UCu2Sn [P6_3/mmc, No. 194] by DFT (PBE) => magnetic moment 0.00 μB/atom